Computed values

When a nitrogen dopant on a germanium site (NGe) in monoclinic Ge5Si11 [Cm, No. 8] (crystallographic site 2a located at 0.53, 0, 0.61) is calculated with r2SCAN with HSE06 band edges, the zero-phonon energy for hole capture at a centre of charge -1 is 0.72 eV, the lattice relaxation energy for hole capture by the -1 charge state is 0.24 eV, the average phonon energy ⟨ħω⟩ for hole trapping at a defect of charge -1 is 33 meV, the lower bound on the Huang–Rhys factor S for hole capture in charge state -1 is 7.1, the classical hole capture barrier (q = -1) is 0.24 eV and the PL peak position for radiative hole capture by the -1 charge state is 0.48 eV.

When a samarium dopant on a barium site (SmBa) in barite (BaSO4) (at the defect's most favorable μ limit) is calculated with r2SCAN with HSE06 band edges, the ΔEf(q = +1) with the Fermi energy at the VBM is -3.02 eV, the ΔEf(q = -1) with the Fermi energy at the VBM is 6.91 eV and the ΔEf(q = -3) with the Fermi energy at the VBM is 18.81 eV.

We ran DFT (r2SCAN) on NaCl-type NdN(100) (outermost layer NdN, subsurface NdN) and found that its outward shift δz of outer Nd atoms with respect to mid-slab is -0.07 Å and its outward shift δz of outer N atoms with respect to mid-slab is -0.17 Å.

We ran r2SCAN with HSE06 band edges on a nitrogen dopant on an oxygen site (NO) in tetragonal TiSn2O4 [P42/mbc, No. 135] (lattice site 8h, frac. coords 0.1 0.62 0, in the growth limit where the defect forms most readily) (remark: further charges may be stable) and found that its midgap formation energy is 1.44 eV.

When the (110) surface of Fe2NiSi [F-43m] (ending in Fe2NiSi over Fe2NiSi) is calculated with DFT (r2SCAN), the outward shift δz of outer Fe atoms with respect to mid-slab is 0.02 Å, the outward shift δz of outer Ni atoms with respect to mid-slab is -0.10 Å and the outward shift δz of outer Si atoms with respect to mid-slab is -0.02 Å.

We ran r2SCAN with HSE06 band edges on a silicon dopant on a nitrogen site (SiN) in rhombohedral Sc2(CN2)3 [R-3c, No. 167] (remark: further charges may be stable) and found that its emission bandwidth at 300 K for hole capture by a center of charge -1 is 0.57 eV.

We ran DFT (r2SCAN) on the (110) surface of BaRu4Sb12 [Im-3] (ending in 2 Sb over Ru2Sb2 and, on the other side, ending in Sb over 2 Sb) and found that its mean E_surf is 0.98 J/m2 and its half the trace of the mean surface stress tensor (tensile positive) is 0.0 N/m.

We ran hybrid DFT (HSE06) on rock-salt MnSe(100) (outermost layer MnSe, subsurface MnSe, from the bulk band edges) and found that its CBM depth below vacuum is 2.86 eV.

When Mo and Te on each other's sites in Mo3Te4 [R-3] (charge: 0) is calculated with DFT (r2SCAN) (remark: ends as another defect, in which an exchanged atom lies far from the site that it was given), the formation energy of a pair of neighbouring anti-site defects is 4.86 eV.

When a chromium vacancy (VCr) in monoclinic RbGaCr2O8 [C2/m, No. 12] (at the chemical potentials of the host's decomposition phases) is calculated with r2SCAN with HSE06 band edges, the ΔEf(q = +2) with the Fermi energy at the VBM is 1.17 eV, the ΔEf(q = +1) with the Fermi energy at the VBM is 2.21 eV, the ΔEf(q = 0) with the Fermi energy at the VBM is 5.06 eV, the ΔEf(q = -1) with the Fermi energy at the VBM is 8.40 eV and the ΔEf(q = -2) with the Fermi energy at the VBM is 12.33 eV.

When V2GeC [P63/mmc] is calculated with DFT (r2SCAN), the theoretical band gap is 0.00 eV. Experiment gives V2GeC (P63/mmc) a band gap of 0 eV (MAX phase, a metal, no gap).

We ran r2SCAN with HSE06 band edges on an indium dopant on a cadmium site (InCd) in monoclinic Cu2CdSiSe2S2 [C2, No. 5] (at the defect's most favorable μ limit) and found that its ΔEf(q = +1) with the Fermi energy at the VBM is -0.33 eV and its ΔEf(q = -1) with the Fermi energy at the VBM is 3.00 eV.

We ran hybrid DFT (HSE06) on melilite Sr2CoGe2O7(100) (outermost layer O, subsurface Sr, from the bulk band edges) and found that its CBM depth below vacuum is 3.08 eV.

When cubic K3Sb(100) [Fm-3m, No. 225] (outermost layer half a plane of K, subsurface KSb, from the bulk band edges) is calculated with hybrid DFT (HSE06), the IP is 2.08 eV. Experimentally, K3Sb (phase not stated) has an ionisation energy of 2.6 eV (film, photoelectric threshold energy, photoemission threshold).

When the (001) surface of SrZnSb2 [Pnma] (ending in SrZnSb2 over SrZnSb2) is calculated with r2SCAN+rVV10, the average surface stress (fxx + fyy)/2 (positive in tension) is 0.5 N/m.

When triclinic HgNbS4 [P-1, No. 2] is calculated with r2SCAN+rVV10, the formation enthalpy is -0.58 eV atom⁻¹.

When the (110) surface of D03 Fe3Ga [Fm-3m] (ending in Fe3Ga over Fe3Ga) is calculated with DFT (r2SCAN), the Fe magnetic moment (topmost sites, within atomic spheres) is 2.91 μB.

We ran hybrid DFT (HSE06) on orthorhombic ZnScRhO4(110) [Imma, No. 74] (outermost layer half a plane of Zn, subsurface 2 O, from the bulk band edges) and found that its CBM depth below vacuum is 2.70 eV.

We ran DFT (r2SCAN) on a dilute Cu dopant in cubic Co23B6 [Fm-3m, No. 225] (remark: it replaces Co; with a chemical potential of 0.0 eV for the replaced atom) and found that its solution energy relative to the elemental solute is 0.07 eV.

When orthorhombic YSc5In6(123) [Immm, No. 71] (outermost layer YSc5In6, subsurface YSc5In6) is calculated with DFT (r2SCAN), the WF is 3.90 eV.

We ran DFT (r2SCAN) on a neutral iron vacancy (VFe) in monoclinic Tm3FeSi3 [C2/m, No. 12] (Fe-rich regime) and found that its E_form is 1.32 eV.

When hexagonal Sc2AsSe(10-10) [P63/mmc, No. 194] (outermost layer Se (out of Sc2Se), subsurface 2 Sc (out of Sc2Se) and 2 As) is calculated with DFT (r2SCAN), the average surface stress (fxx + fyy)/2 (positive in tension) is 0.6 N/m.

We ran DFT (r2SCAN) on the (110) surface of Ca2ZnSi2O7 [P-421m] (ending in SiO over 2 O, from the bulk band edges) and found that its CBM depth below vacuum is 1.90 eV.

When the (-111) surface of C11H11NO5Zn [P-1] (ending in 3 H over OH3, from the bulk band edges) is calculated with r2SCAN+rVV10, the IP is 6.24 eV.